Calculated properties

When interstitial oxygen in amorphous indium gallium zinc oxide (In:Ga:Zn = 4:2:3) is calculated with HISS (remark: a learned potential made the glass; not checked against measurements; it may sooner change its charge at most sites; a lower hop is often missed), the standard deviation over sites of the lowest single-hop barrier (charge 0, the O-O bond passes to another pair of O) is 0.25 eV.
We ran rev-vdW-DF2 on the band of the O-H stretch of OH bonded to Si (one mode per cell) at the reacting site before the step O-SiMe3* + SiH(NMe2)3 → O-SiH(NMe2)2* + SiMe3(NMe2) (earlier: SiMe3(NMe2) binds at O-H and loses NMe2 as HNMe2) on Q³ α-cristobalite SiO2(101) surface (4.9 SiOH nm⁻²) (1.6 nm² cell) and found that its average interatomic distance in the bonds that stretch is 0.974 Å.
We ran r2SCAN+rVV10 on the ligand transfer F* + AlCl(CH3)2 → Cl* + AlF(CH3)2, which hands Cl to a top Sc atom (originally bonded to 6 F) on ScF3(100) at its sixfold site (1.62 nm² cell) (remark: this method missed its lab check on barriers; a higher saddle may lie on the way; a lower path may exist) and found that its reaction barrier with respect to the adsorbed reactant is 0.48 eV, its apparent activation barrier relative to the separated reactants is -1.88 eV, its transition-state energy relative to the adsorbed products is 0.85 eV and its largest cumulative energy rise from any state to a later one on the reaction and desorption pathway is 2.56 eV.
When a Si–N defect pair (Si_Y–N_O) in cubic O3Y2 (charge +3, C1 symmetry, local vibrational mode: the highest of 5, mainly a stretch of O-N) is calculated with HSE06 at r2SCAN's lattice (remark: its lab check passed, but had no case like this), the harmonic vibrational wavenumber is 1077 1/cm.
When a vacancy–C defect pair (Va_La–C_i) in LaSi2 (I4_1/amd) is calculated with r2SCAN + defect scattering theory (remark: not checked against measurements), the average residual resistivity per at.% over crystal directions, dilute limit is 31.6 μΩ cm per at.%, the a-axis residual resistivity per atomic percent in the dilute limit is 30.9 μΩ cm per at.% and the c-axis residual resistivity per atomic percent in the dilute limit is 33.1 μΩ cm per at.%.
When a Zn atom (with a share of the trapped electrons; neighbours O at 1.95, 1.97 and 2.06 Å; nearest metal Zn at 2.52 Å; 4.14 Å from the defect) at interstitial H (charge -1; as a hydroxyl; nearest metals Zn at 2.3 Å, Zn at 2.4 Å, Zn at 2.6 Å, Ga at 2.6 Å and Zn at 2.6 Å) in amorphous oxide of Ga and Zn in the atomic ratio 1:5 is calculated with LAK ΔSCF on r2SCAN geometries (remark: not checked against measurements; a learned potential made the glass; metals trap two of the electrons, and in HSE06 such forms are almost never as stable as charge +1; includes a lasting rearrangement of the glass; without the cell's charged background, about 0.2 eV higher per unit of positive charge), the Zn 2p XPS binding energy shift vs. the mean over Zn atoms in the defect-free film is 0.13 eV.
When SiH3Cl(ad) → SiH2Cl(ad) + H(ad) on Ni/Si-terminated NiSi(111) precovered with 7.8 × 10¹⁴ Ni atoms/cm² (1.16 nm² cell) is calculated with RPBE//rev-vdW-DF2 (remark: the saddle is mainly another motion than the bond's breaking), the Ea,app (from the gas-phase reactant) is -0.54 eV.
When an ordered alloy with nitrogen at a site fraction x = 1/8 on the arsenic sublattice of AsGa (F-43m) (neutral Ga8As7N cell of symmetry F-43m, in tension along [111], other stresses relaxed) is calculated with PBEsol (remark: the structure may change to another form before the highest stress), the true axial stress σt under 20.6% tensile strain is 10.3 GPa, the true axial stress σt under 21.2% tensile strain is 10.1 GPa, the true axial stress σt under 21.9% tensile strain is 9.82 GPa and the true axial stress σt under 23.1% tensile strain is 9.53 GPa.
When cubic BN (F-43m) with Be on 6.25% of the B sites (5.3×10²¹ cm⁻³) (periodic array of neutral dopants, at the undoped r2SCAN lattice, no spin-orbit coupling) is calculated with HSE06 on r2SCAN geometries (remark: not checked against measurements), the EV(doped) − EV(undoped) with the host cores aligned is 0.357 eV, the Bloch spectral weight of the VB edge is 95 %, the Be contribution to the valence band maximum is 2.5 %, the doping-induced conduction band edge shift (aligned at the host cores) is 0.206 eV, the remaining spectral weight at the bottom of the conduction band is 99 % and the Be character of the CBM is 3.3 %.
We ran r2SCAN on an O atom (bonded to 1 In and 2 Ga; 3.21 Å from the defect) at interstitial H (charge -1; as a hydroxyl; nearest metals In at 2.6 Å, In at 2.6 Å, In at 2.8 Å, In at 2.9 Å and In at 3.3 Å) in amorphous oxide of In and Ga in the atomic ratio 2:1 (remark: such values missed their lab check; a learned potential made the glass; metals trap two of the electrons, and in HSE06 such forms are almost never as stable as charge +1) and found that its ¹⁷O quadrupolar coupling constant C_Q is 4.86 MHz and its quadrupolar asymmetry is 0.60.
When Ni-site In in Al3Ni2 (P-3m1) (rich limits set by the pure elements or spontaneous vacancies, ignoring other compounds) is calculated with RPBE on r2SCAN geometries (remark: not checked against measurements), the solution energy of In under Ni-rich conditions, relative to bulk In is 2.89 eV and the solution energy of In under Al-rich conditions, relative to bulk In is 1.40 eV.
When a Ti–N defect pair (Ti_Mg–N_O) in MgO (Fm-3m) (charge 0, spin 1/2, about C4v symmetry, nucleus: O with 5 Mg at 2.09 to 2.14 Å and 1 Ti at 2.13 Å, 2.13 Å from the atom with the most spin, mean of 4 alike) is calculated with r2SCAN on HSE06 geometries, the nuclear quadrupole coupling constant of ¹⁷O is -0.60 MHz and the spin density integrated over the atom's Voronoi cell is 0.031 electrons.
When gaseous THF (name: tetrahydrofuran) is calculated with G0W0@ωB97X-D3(BJ)//ωB97X-D3(BJ), the IE of occupied level 7, numbered from the top with degenerate levels merged is 16.8 eV, the IE of occupied level 8, numbered from the top with degenerate levels merged is 17.1 eV, the IE of occupied level 9, numbered from the top with degenerate levels merged is 19.8 eV and the IE of occupied level 10, numbered from the top with degenerate levels merged is 19.9 eV.
When substitutional K on the Ta site in amorphous TaC (mean over sites) is calculated with r2SCAN (remark: not checked against measurements; a learned potential made the glass; only 1 site gave a value; sites were chosen for an easy hop of the host's atom), the ΔE‡ for the hop into a neighboring Ta vacancy is 0.39 eV.
We ran HSE06 on Al-site Pb in α-Al2O3 (R-3c) (in its lowest form at each charge) (remark: not checked against measurements) and found that its lowest eigenvalue of the elastic dipole tensor in charge state -1, with the Fermi level at the VBM (positive for lattice expansion) is 16.7 eV, its intermediate principal double-force moment of the defect (elastic dipole, positive = expansive), charge -1, Fermi level at the top of the valence band is 38.9 eV and its maximum principal elastic dipole, charge -1, EF − E_VBM = 0 (positive for expansion) is 38.9 eV.
We ran r2SCAN on substitutional Ti on the W site in amorphous W50Si20N30 (mean over sites) (remark: not checked against measurements; a learned potential made the glass) and found that its site-substitution energy against elemental bulk Ti and W is -2.07 eV.